optB88-vdW//r2SCAN+rVV10 run on amorphous SiO2 with 4.1 OH per nm², reaction O-H* + HfCl4 → O-HfCl3* + HCl, 1.45 nm² cell (remark: r2SCAN+rVV10 missed its lab check on barriers; one patch of a glass that a learned potential made; the slab has a lower form) finished: activation barrier from the adsorbed state = 0.59 eV, transition-state level, with the zero of energy at the separated reactants = -0.69 eV
DFT (PBEsol) run on polar Pca2₁ phase of Hf0.5Zr0.5O2 with 6.25 cat.% Ce, (111) layer under equibiaxial strain of -2%, one Hf15Zr15Ce2O64 special quasi-random cell, domain-wall-free switching through Pbcm with oxygen displaced across the cation layers (remark: the same calculation in r2SCAN+rVV10 missed its lab check; real films switch at far lower fields) finished: intrinsic coercive field from max. dE/dP along the path, forward switching = 16.5 MV/cm, intrinsic E_c from the steepest slope of the path (backward) = 16.8 MV/cm
ωB97M-V//PBE0-D3(BJ) run on gas-phase reaction CuI2 → CuI + I (remark: spin-orbit coupling is treated only roughly) finished: BDE_298 = 138.0 kJ mol⁻¹, ΔG_rxn at 298 K and 1 bar = 102 kJ mol⁻¹, ΔG_rxn at 500 K and 1 bar = 76 kJ mol⁻¹, ΔG_rxn at 700 K and 1 bar = 50 kJ mol⁻¹
DFT (PBEsol) run on LaPtSi2 (space group Cmcm, orthorhombic), r²SCAN geometry, c < a < b setting finished: Sharvin conductance per unit area through the (111) plane = 0.490 ×10¹⁵ S/m²